{"formula": "K2PbSeSO8", "sg": "#160", "xc": "r²SCAN+rVV10", "remark": "doubtful: the cell and its end members may not have kept one structure", "mixing energy relative to K2PbS2O8 and K2PbSe2O8 in the R-3m structure [meV/atom]": 4.186}
{"formula": "MgHfPtZn", "sg": "F-43m", "case": "at 15 GPa", "xc": "GGA-PBEsol", "DOS within ~0.2 eV of E_F [states/eV per atom]": 0.399, "mean Fermi speed [10⁵ m/s]": 4.091}
{"formula": "CsLuScF7", "sg": "Amm2", "xc": "DFT-LDA", "remark": "doubtful: it includes the strain energy of another functional's geometry", "mixing energy relative to CsSc2F7 and CsLu2F7 in the Cmmm structure [meV/atom]": 7.911}
{"formula": "Mn2RuSi", "sg": "Pmmm", "xc": "PET-OMat-S (machine-learned potential)", "V/N [Å^3/atom]": 12.1}
{"formula": "MgBeGe2P4", "sg": "#82", "case": "biaxial ε_∥ = -1.2%, (001) plane", "xc": "r²SCAN", "computed minimum direct band gap [eV]": 1.637}
{"formula": "Sc2N", "sg": "#166", "xc": "r²SCAN+SOC", "V/N [Å^3/atom]": 16.0}
{"formula": "LaCuZnGa2", "sg": "I-4m2", "xc": "LAK", "DOS within ~0.2 eV of E_F [states/eV per atom]": 0.363}
{"formula": "In3AlP3Sb", "sg": "Pmm2", "case": "+3% biaxial strain in the (100) plane, other dimensions held", "xc": "HSE", "computed minimum direct band gap [eV]": 0.750, "energy difference ΔE with respect to the unstrained lattice [meV/atom]": 21.89, "mean in-plane stress σ_∥ (positive = tensile) [GPa]": 4.155}